Calculated properties

crystal, system, theory, "O-H(surf)···O hydrogen bond length (shortest, H···O) [Å]", largest Al-O bond length change upon adsorption [Å], largest C-O bond length change upon adsorption [Å], largest change in C-C bond length on adsorption [Å]
Al(acac)3 adsorbed on α-cristobalite SiO2(101) with 4.9 single silanols per nm², 0.61 intact molecules per nm², r²SCAN+rVV10, 1.75, 0.027, 0.020, -0.010